Calculated properties

Formula & Space group & Functional & γ$_{surf}$ [J m⁻²] \\
\hline
orthorhombic BiOS (210) surface & Cmce, No. 64 & r²SCAN+rVV10 & 0.55 \\